When I-doped 2H-MoTe2 (P63/mmc) with 1% of Te sites substituted (2.6×10²⁰ cm⁻³) (bulk layered crystal, periodic array of neutral dopants, at the undoped r2SCAN+rVV10 lattice, no spin-orbit coupling) is calculated with TASK on r²SCAN+rVV10 geometries (remark: not checked against measurements), the energy of the conduction valley at K relative to the band edge in the undoped host is 0.026 eV, the change on doping of the K conduction-band valley energy relative to E_C is 0.013 eV, the undoped-host depth of the valence-band extremum at K below the valence-band edge is 0.038 eV and the change in the K-point valence valley depth below the VBM due to doping is -0.004 eV.